DFT results

adsorbate-free Ru(0001), reaction Br* + H* → HBr (ligand's removal by adsorbed hydrogen; following HBr → Br* + H*), 1.01 nm² surface cell by rev-vdW-DF2//r2SCAN+rVV10 (remark: not checked against measurements) -> E_rxn to fully separated products 2.69 eV, E_rxn, adsorbed final state, no desorption 2.22 eV, energy cost of desorbing the gaseous product from the surface 0.47 eV
elementary step MoO(HCl)(NH)Cl₂* → MoO(NH)Cl₂* + HCl* on the Mo/N termination of β-Mo₂N(001) by rev-vdW-DF2 (remark: this method puts whole depositions too far uphill) -> reaction energy E_rxn, non-interacting separate adsorbates -0.08 eV
the reaction cyclo[C(CH2CH3)CH2CH2CH2CH2CH]* → cyclo[C(CH2CH3)CH2CH2CH2CHCH]* + H* on Mo(110) by RPBE//rev-vdW-DF2 (remark: not checked against measurements) -> reaction energy E_rxn, non-interacting separate adsorbates -0.34 eV
reaction Co(iPr-amd)2* → Co(iPr-amd)* + iPr-amd* on Co/Si-terminated CoSi(100), iPr-amd: N,N'-diisopropylacetamidinate by optB88-vdW//rev-vdW-DF2 (remark: this method puts whole depositions too far uphill; close to its periodic image, so may depend on the cell's size) -> reaction energy E_rxn, non-interacting separate adsorbates -0.78 eV
a-HfO₂ slab with 6.7 surface OH per nm², reaction ethanedithiol → C2H5S2* + H* (by S-H scission; ethanedithiol = 1,2-ethanedithiol), 1.19 nm² supercell by rev-vdW-DF2//r2SCAN+rVV10 (remark: not checked against measurements; one patch of a glass that a learned potential made) -> E(adsorbed products) − E(separated reactants) -0.78 eV
hydrogenated amorphous silicon nitride (SiN:H) with 20% H (modelled as Si44N62H26), reaction Si-H + HBr → Si-Br + H2 of one molecule with one Si-H bond, at one 1.48 Å bond picked for a low transition state, with the attacked Si bonded to H at 1.48, N at 1.74, N at 1.75 and N at 1.78 Å, and the leaving H to 1 Si by r2SCAN on r2SCAN+rVV10 geometries (remark: the same calculation in r2SCAN+rVV10 missed its lab check on reaction energies; the glass is a bond-switching model) -> ΔE_rxn (vs. free molecule + empty glass, by-product removed to the gas phase, negative = favourable) -0.60 eV
clean tungsten (110) surface, reaction Mo(cht)(CO)3 → Mo(cht)(CO)2* + CO* (Mo(cht)(CO)3 = tricarbonyl(cycloheptatriene)molybdenum) at a full inhibitor layer of 3-hexyne (bound by hexyne → C6H9* + ½ H2; 3.4 per nm²), less one molecule per cell,, 1.48 nm² supercell by rev-vdW-DF2//r2SCAN+rVV10 (remark: not checked against measurements; a spectator ligand has slipped on or left its metal) -> E(adsorbed products) − E(separated reactants) -2.27 eV
the reaction HCO* → CO* + H* on Al/Rh-terminated RhAl(110) by RPBE//rev-vdW-DF2 (remark: not checked against measurements) -> reaction energy E_rxn, non-interacting separate adsorbates -1.11 eV
CH₃CO(a) → CH₂CO(a) + H(a) on the Rh(111) facet by RPBE//rev-vdW-DF2 (remark: not checked against measurements) -> reaction energy E_rxn, non-interacting separate adsorbates 0.43 eV
Si₃N₄ (amorphous, 4.3 F and 4.3 NH per nm² of surface), reaction F* + MoCl5 → Cl* + MoFCl4, 1.16 nm² supercell by HSE06-D3(BJ)//r2SCAN+rVV10 (remark: not checked against measurements; its edge-sharing tetrahedra may be unusually reactive; one patch of a glass that a learned potential made; the slab has a lower form) -> E(adsorbed products) − E(separated reactants) -0.27 eV, overall reaction energy, separated reactants to separated products 0.42 eV, reaction energy for desorption of the gaseous product 0.69 eV
decomposition of chemisorbed or physisorbed Ti(NH₃)F to surface-bound Ti(NH₂)F and H on N/Ti-terminated TiN(100) by rev-vdW-DF2 (remark: this method puts whole depositions too far uphill) -> reaction energy E_rxn, non-interacting separate adsorbates -0.80 eV
CNH* → CN* + H* on the Al-terminated Al₃Ta(110) surface by r2SCAN+rVV10//rev-vdW-DF2 (remark: not checked against measurements) -> reaction energy E_rxn, non-interacting separate adsorbates -0.08 eV